Computed values

PBEsol run on Pt7Cu in No. 225, tin on the copper site (SnCu), on 1 of 4 sublattice sites (remark: doubtful) finished: density of states within about 0.4 eV of the Fermi level = 1.074 states/eV per atom
SOGGA run on Rh2NiGe(110) in No. 225, 6.2 Å thin film finished: theoretical band gap = 0.00 eV
LDA run on Sc3Ni2Ga in No. 123 finished: density of states within about 0.2 eV of the Fermi level = 0.675 states/eV per atom
r²SCAN+SOC run on Ti6InGaSe in No. 216 finished: formation energy = -0.38 eV/atom
r²SCAN run on MgNb2Rh3(110) in No. 123, 6.2 Å thin film finished: surface energy = 2.11 J/m2
HSE06 run on Ni2Cu in No. 141 finished: magnetic moment = 0.46 μB/atom
MACE-MPA-0 (machine-learned potential) run on In3N2P in P3m1, neutral In vacancy (site 6 of 6), 36-atom cell, from the pure elements finished: formation energy = 3.35 eV
PBEsol run on Mg5Pd4Sn in No. 123 finished: density of states within about 0.4 eV of the Fermi level = 0.306 states/eV per atom
vdW-DF2 run on SrRuZnP in No. 129, neutral ruthenium vacancy (VRu), 32-site supercell, all Δμ = 0 relative to the elemental phases (remark: doubtful: it includes the strain energy of another functional's geometry) finished: formation energy = 0.64 eV
HSE12s run on MoIrSi in No. 62, neutral silicon vacancy (VSi), 24 atoms/cell finished: density of states within about 0.4 eV of the Fermi level = 0.481 states/eV per atom
r²SCAN+D3(BJ)+SOC run on YTi2Rh2 in I4/mmm, neutral H interstitial, 25-atom cell, from the pure elements (remark: doubtful: it includes the strain energy of another functional's geometry) finished: formation energy = -0.25 eV
HSE06 run on PtNi5GeSi5 in No. 6, neutral antisite platinum on the nickel sublattice (PtNi) (next to 1 Ge and 5 Si), 24-site supercell, all Δμ = 0 relative to the elemental phases (remark: doubtful: it includes the strain energy of another functional's geometry) finished: formation energy = -0.44 eV
r²SCAN run on Ca2Ni(010) in No. 62, 9.9 Å thin film finished: work function = 2.95 eV
AM05 run on B1 strontia, indium on the strontium site (InSr), on 1 of 16 sublattice sites (remark: doubtful) finished: net spin moment of the cell = 0.410 μB, largest spin moment on one atom = 0.129 μB
PBEsol run on HgGa4As4S in No. 160 finished: formation energy = -0.30 eV/atom
OFR2 run on Ba4Cu4P2SbAs in No. 44 (remark: doubtful: it includes the strain energy of another functional's geometry) finished: formation energy = -0.81 eV/atom
r²SCAN run on Pb2CdSn2S5 in No. 166 finished: lattice constant a = 4.114 Å, lattice constant c = 50.17 Å, density = 6.264 g/cm³, mean distance to the nearest neighbour = 2.885 Å, shortest distance between two atoms = 2.788 Å
vdW-DF3-opt2 run on Nb8Mn in No. 139, neutral interstitial nitrogen atom (N_i), 27 atoms/cell (remark: doubtful) finished: density of states within about 0.4 eV of the Fermi level = 0.951 states/eV per atom
r²SCAN run on LaAu10Ag2 in No. 2, cadmium on the gold site (CdAu) (site 5 of 6), on 1 of 20 sublattice sites finished: lattice constant a = 5.537 Å, lattice constant b = 7.273 Å, lattice constant c = 7.313 Å, mean distance from the doped site to its 14 nearest neighbours = 3.146 Å, change in volume per atom = 0.544 %
HSE06 run on B11 TiAu in No. 129, lithium on the titanium site (LiTi), on 1 of 16 sublattice sites (remark: doubtful: it includes the strain energy of another functional's geometry) finished: substitution energy = 1.57 eV
N12 run on PdCuSn4 in No. 69, neutral interstitial boron atom (B_i), 24 atoms/cell finished: density of states within about 0.4 eV of the Fermi level = 0.418 states/eV per atom
MS-PBEl run on Mg2Pd2Ga3 in C2/m, (001) surface, 6.2 Å film finished: work function = 4.05 eV
BEEF-vdW run on BaIn2Sb in P4mm, neutral In vacancy, 32-atom cell finished: density of states within about 0.4 eV of the Fermi level = 0.286 states/eV per atom
OFR2 run on MgCdSeTe in No. 160 finished: theoretical band gap = 1.21 eV
HISS run on Rb2K2OBr2(001) in No. 139, 8.6 Å thin film (remark: doubtful: it includes the strain energy of another functional's geometry) finished: surface energy = 0.08 J/m2
r²SCAN run on Ag8Sn3(100) in No. 12, 4.5 Å thin film finished: work function = 4.26 eV
r²SCAN run on gadolinium tetraboride (GdB4) in No. 127, gallium on the boron site (GaB) (site 3 of 3), on 1 of 32 sublattice sites finished: density of states within about 0.4 eV of the Fermi level = 0.132 states/eV per atom, spin polarisation near the Fermi level = -14.20 %, net spin moment of the cell = 56.01 μB, largest spin moment on one atom = 7.003 μB
PBEsol run on IrRh2Pt(11-20) in No. 166, 8.1 Å thin film finished: density of states within about 0.2 eV of the Fermi level = 1.535 states/eV per atom
r²SCAN+SOC run on PtPd5 in P-6m2, (11-20) surface, 4.1 Å film finished: work function = 4.72 eV
LDA run on Tl2CuAsO4 in No. 4, antimony on the arsenic site (SbAs), on 1 of 4 sublattice sites (remark: doubtful: it includes the strain energy of another functional's geometry) finished: substitution energy = 1.33 eV
r²SCAN run on Ag3SbS2Se2 in No. 5, oxygen on the sulfur site (OS), on 1 of 8 sublattice sites finished: lattice constant a = 12.85 Å, lattice constant b = 5.812 Å, lattice constant c = 6.014 Å, mean distance from the doped site to its 4 nearest neighbours = 2.397 Å, change in volume per atom = -3.172 %
r²SCAN+rVV10 run on SrNbO3 in Pnma, (100) surface, 8.5 Å film finished: surface energy = 1.65 J/m2